DFT results

Task: estimate the GGA-PBEsol result for AsLa5S4 (I4/mmm, #139).
Answer: net moment 0.00 μB per atom

Q: What does r²SCAN give for iridarsenite (As2Ir)?
A: The net moment is 0.00 μB per atom.

Task: estimate the r²SCAN result for HoTaO4 (C2/c) (remark: 4f moments left out).
Answer: net moment 0.00 μB per atom

Task: estimate the r²SCAN result for Zr2SnN (P63/mmc).
Answer: net moment 0.00 μB per atom

Q: What does r²SCAN give for Ni31Sc (I4/mmm, #139)?
A: The net moment is 0.66 μB per atom.

Task: estimate the r2SCANh result for Ag16B8Ga7S32Sb (I-4, #82).
Answer: net moment 0.00 μB per atom

Task: estimate the r2SCAN+U+rVV10 result for GaMoO4 (C2/m).
Answer: net moment 0.00 μB per atom

Task: estimate the r²SCAN result for B4WY (Immm, #71).
Answer: net moment 0.00 μB per atom